Computed values

r2SCAN run on added argon atom in amorphous WN, in one cell, at the most stable site, with nearby atoms N 2.53, N 2.57, W 2.65, N 2.73, N 2.75, W 2.82, N 2.90, W 3.25 Å away (remark: a learned potential made the glass) finished: argon vibrational wavenumber in the fixed host (lowest of three modes) = 165 1/cm, frozen-host Ar vibrational frequency ν2 (second of three in ascending order) = 213 1/cm, ν_max of the three Ar modes (host fixed) = 311 1/cm